At the DFT-PBEsol level, MoNb$_5$ in Cmmm shows an electronic density of states near the Fermi level (within about 0.4 eV) of 1.173 states/eV per atom.
At the r2SCAN+D3(BJ) level, Na2AcYTe2S2 in P2/m shows a theoretical bandgap of 1.94 eV.
At the hybrid DFT (HSE06) level, InGaB2N4 in Amm2 (+1.2% uniaxial strain along [010]) shows a theoretical minimum direct energy gap of 3.165 eV.
At the hybrid DFT (HSE06) level, AsPPdRb$_2$ in P2$_1$/m (+1.2% isotropic strain within the (001) plane) shows a theoretical minimum direct energy gap of 2.007 eV.
At the HSE06+D3(BJ) level, S$_2$Te in C2 (+2.4% isotropic strain within the (100) plane) shows a theoretical minimum direct energy gap of 1.935 eV.
According to hybrid DFT (HSE06), Ag$_5$Al in P4/mmm (-0.75% uniaxial deformation along [100]) has an electronic density of states near the Fermi level (within about 0.2 eV) of 0.244 states/eV per atom, a strain energy of 0.379 meV/atom and a uniaxial stress (tension positive) of -0.961 GPa.
At the DFT (r2SCAN) level, γ-InSe in R3m (+1.5% shear strain between [1-100] and [0001]) shows a theoretical bandgap of 0.89 eV. Experiment gives unstrained InSe (γ, R3m) a band gap of 1.29 eV.
At the DFT (r2SCAN) level, C$_5$Si$_3$Ti$_2$ in R3m shows an a of 3.163 Å, a cell parameter along the c axis of 39.48 Å, a ρ$_{calc}$ of 3.496 g/cm³ and a ⟨d$_{NN}$⟩ of 1.926 Å.